DFT results

compound, system, method, remark, result
hydroxylated (-111) face of monoclinic-phase ZrO2 bearing 4.5 bridging OH groups per square nanometer, "C atom (bonded to 2 H, N and C; one of 4 alike) of intact adsorbed Hf(NEtMe)4, at a coverage of 0.75/nm²", HSE06 ΔSCF on r2SCAN+rVV10 geometries, "its lab check passed, but had no case like this; at best metastable, as a reacted form is lower; a bond of the surface opens", "core-level C 1s binding energy (from the vacuum level of the adsorbate-free surface, calibrated to one measured line) 289.69 eV"
bare Rh(111), "C atom (in C8H13Pt; bonded to 3 C and Pt) of the adsorbed product of the step Pt(MeCp)Me3 → Pt(MeCp)Me2* + Me*, coverage 1.01 per nm²", r2SCAN on r2SCAN+rVV10 geometries, "the product may have lower forms; a charge-transfer final state, so the main line may lie higher", "Bader charge of C (with the core hole, counting its charge) -1.20 e; local spin moment of C (with the core hole) 0.00 μB; adsorbate's gain of Bader electrons with the core hole (which overstates the charge transfer) 0.89"